Calculated properties

Compound & Theory & Remark & Result \\
\hline
GaAs1−xPx (x = 0.6875)–GaAs heterointerface (substrate: GaAs(001)) & HSE06 + SOC & - & CBO (GaAs relative to GaAs0.3125P0.6875) -0.175 eV; VBO (GaAs0.3125P0.6875 relative to GaAs) -0.178 eV; calculated band gap E_g of GaAs0.3125P0.6875 1.656 eV; calculated band gap E_g of GaAs 1.304 eV \\
InxAl1−xAs (x = 0.625)–GaAs1−xSbx (x = 0.3125) heterointerface (substrate: In0.375Ga0.625As(001)) & HSE06 + SOC & - & CBO (GaAs0.6875Sb0.3125 relative to In0.625Al0.375As) 0.022 eV; VBO (In0.625Al0.375As relative to GaAs0.6875Sb0.3125) -0.415 eV; calculated band gap E_g of In0.625Al0.375As 1.170 eV; calculated band gap E_g of GaAs0.6875Sb0.3125 0.778 eV \\
NaTaO3–AgTaxSb1−xO3 (x = 0.5) heterointerface (substrate: NaTaO3(001)) & a dielectric-dependent hybrid + SOC & this method failed a lab check: barrier for electrons & CBO (AgTa0.5Sb0.5O3 relative to NaTaO3) 0.044 eV \\
InAs0.625Sb0.375/In0.0625Al0.25Ga0.6875Sb on GaSb(001) & HSE06 + SOC & a layer has next to no gap & CBO (In0.0625Al0.25Ga0.6875Sb relative to InAs0.625Sb0.375) 0.922 eV; VBO (InAs0.625Sb0.375 relative to In0.0625Al0.25Ga0.6875Sb) -0.100 eV; calculated band gap E_g of InAs0.625Sb0.375 0.022 eV; calculated band gap E_g of In0.0625Al0.25Ga0.6875Sb 0.844 eV \\
PbSnO3–SrxCa1−xZrO3 (x = 0.5) heterointerface (substrate: PbSnO3(001)) & a dielectric-dependent hybrid + SOC & this method failed a lab check: barrier for electrons & CBO (Sr0.5Ca0.5ZrO3 relative to PbSnO3) 1.919 eV \\
GaAs1−xPx (x = 0.5625)–Al0.8125Ga0.1875As0.375P0.625 heterointerface (substrate: GaAs(001)) & HSE06 + SOC & - & CBO (Al0.8125Ga0.1875As0.375P0.625 relative to GaAs0.4375P0.5625) -0.333 eV; VBO (GaAs0.4375P0.5625 relative to Al0.8125Ga0.1875As0.375P0.625) 0.499 eV; calculated band gap E_g of GaAs0.4375P0.5625 1.711 eV; calculated band gap E_g of Al0.8125Ga0.1875As0.375P0.625 1.876 eV \\
β-AlGaO3–β-Al1.5In0.25Ga0.25O3 heterointerface (substrate: β-Al1.5In0.25Ga0.25O3(001)) & a dielectric-dependent hybrid + SOC & - & CBO (β-Al1.5In0.25Ga0.25O3 relative to β-AlGaO3) -0.055 eV; calculated band gap E_g of β-AlGaO3 6.274 eV; calculated band gap E_g of β-Al1.5In0.25Ga0.25O3 6.341 eV \\
In0.4375Al0.25Ga0.3125As0.375P0.625–AlAs1−xPx (x = 0.5625) heterointerface (substrate: GaAs(001)) & HSE06 + SOC & - & CBO (AlAs0.4375P0.5625 relative to In0.4375Al0.25Ga0.3125As0.375P0.625) -0.323 eV; VBO (In0.4375Al0.25Ga0.3125As0.375P0.625 relative to AlAs0.4375P0.5625) 0.373 eV; calculated band gap E_g of In0.4375Al0.25Ga0.3125As0.375P0.625 1.852 eV; calculated band gap E_g of AlAs0.4375P0.5625 1.902 eV \\
GaN–In0.1875Al0.5625Ga0.25N heterointerface (substrate: GaN(0001)) & HSE06 + SOC & - & CBO (In0.1875Al0.5625Ga0.25N relative to GaN) 0.099 eV; calculated band gap E_g of GaN 3.223 eV; calculated band gap E_g of In0.1875Al0.5625Ga0.25N 3.516 eV \\
β-AlxIn1−xGaO3 (x = 0.75)–β-AlInxGa1−xO3 (x = 0.5) heterointerface (substrate: β-Al0.75In0.25GaO3(001)) & a dielectric-dependent hybrid + SOC & - & CBO (β-AlIn0.5Ga0.5O3 relative to β-Al0.75In0.25GaO3) -0.270 eV; calculated band gap E_g of β-Al0.75In0.25GaO3 5.496 eV; calculated band gap E_g of β-AlIn0.5Ga0.5O3 5.142 eV \\
Zn0.125Cd0.875S/ZnSe0.6875Te0.3125 on CdS(001) & HSE06 + SOC & - & CBO (ZnSe0.6875Te0.3125 relative to Zn0.125Cd0.875S) 0.646 eV; VBO (Zn0.125Cd0.875S relative to ZnSe0.6875Te0.3125) -0.986 eV; calculated band gap E_g of Zn0.125Cd0.875S 2.143 eV; calculated band gap E_g of ZnSe0.6875Te0.3125 1.803 eV \\
GaAs0.4375Sb0.5625/GaAs0.1875Sb0.8125 on InP(001) & HSE06 + SOC & - & CBO (GaAs0.1875Sb0.8125 relative to GaAs0.4375Sb0.5625) 0.172 eV; VBO (GaAs0.4375Sb0.5625 relative to GaAs0.1875Sb0.8125) -0.235 eV; calculated band gap E_g of GaAs0.4375Sb0.5625 0.693 eV; calculated band gap E_g of GaAs0.1875Sb0.8125 0.630 eV \\